First-principles data

Calculations on ZnAlSbS (R3m) with mBEEF yield a direction-averaged hole mass mh (harmonic mean) of 0.253 m₀.

With LDA, we obtain for Al2C3N6 (R-3c) a computed energy gap of 2.8 eV.

Calculations on AlB2-type TiB2 (P6/mmm) (+2.4% biaxial strain in the (10-10) plane) with HSEsol yield a min. optical phonon freq. at Γ (imag. as negative) of 500.6 1/cm.

Calculations on K2MgTiTe4 (I-42m) with PBEsol (remark: doubtful) yield an ε∞ (isotropic average) of 7.374 and a polarization-averaged long-wavelength refractive index of 2.716.